When the first transition state in the aqueous cleavage of the W-N bond of WO2(OH)-NHWO2OH (a cluster model of the oxidised surface of a nitride of W) by HF2⁻ (3 further explicit waters, etchant at 1 mol/L, a path on which the metal first binds the new group; at this point: W-F forms and H transfer) is calculated with B3LYP-D4/C-PCM, the W-N distance (bond to the leaving group) is 2.224 Å, the magnitude of the imaginary frequency is 75 cm-1, the W-F distance (forming bond) is 2.973 Å and the angle between the forming bond and the bond to the leaving group is 73 degrees.